orthorhombic La$_{4}$Bi$_{3}$Te (Cmmm, orthorhombic)
functional: MS-PBEl
remark: doubtful: it includes the strain energy of another functional's geometry
energy relative to the I4/mmm ordering: 2.148 meV/atom

orthorhombic Ba$_{4}$SbTe$_{2}$I (F222, orthorhombic)
functional: r2SCAN meta-GGA
energy relative to the I4/mmm ordering: 19.18 meV/atom

orthorhombic Yb$_{4}$SiSe$_{3}$ (Cmmm, orthorhombic)
functional: SG4
remark: doubtful: it includes the strain energy of another functional's geometry
energy relative to the I4/mmm ordering: -7.771 meV/atom

orthorhombic AgBiSb$_{2}$Te$_{4}$ (Cmmm, orthorhombic)
functional: AM05
remark: doubtful: it includes the strain energy of another functional's geometry
energy relative to the I4/mmm ordering: -20.95 meV/atom

orthorhombic Au$_{2}$Cu (Fmmm, orthorhombic), I4mm order
functional: WC
remark: doubtful: it includes the strain energy of another functional's geometry
energy relative to the I4/mmm ordering: 0.069 meV/atom

tetragonal CdSn$_{2}$S$_{3}$ (I4/mmm, tetragonal), I4mm order
functional: HSE06 hybrid DFT
remark: doubtful: it includes the strain energy of another functional's geometry
energy relative to the I4/mmm ordering: 0.012 meV/atom

orthorhombic Sc$_{2}$TiN$_{3}$ (Cmcm, orthorhombic)
functional: TM
remark: doubtful: it includes the strain energy of another functional's geometry
energy relative to the I4/mmm ordering: -0.231 meV/atom

VCo4Ga3 (Cmcm)
functional: r²SCAN+rVV10
remark: doubtful: it includes the strain energy of another functional's geometry
energy relative to the I4/mmm ordering: 23.83 meV/atom